Computed values

BEEF-vdW run on MgY5Sc4 (P4/mmm) finished: near-Fermi-level density of states (DOS, window half-width ≈ 0.4 eV) = 1.538 states/eV per atom
hybrid DFT (HSE06) run on V6SiC3 (P21/m) finished: near-Fermi-level density of states (DOS, window half-width ≈ 0.4 eV) = 0.390 states/eV per atom
hybrid DFT (HSE06) run on Pb6S2Se3Te (C2/m), P on the S site (P_{S}), x_P = 12.5% finished: calculated maximum gap around the Fermi energy = 0.709 eV, calculated E_gap (HOMO-LUMO) = 0.000 eV
DFT (r2SCAN) run on Rb2MgZnF6 (P4/mmm), Ga substituting for Zn, 1 in 4 finished: cell parameter a = 5.807 Å, c-axis length = 4.100 Å, mean distance between the dopant and its 6 nearest neighbours = 2.132 Å, ΔV_atom/V_atom = 1.719 %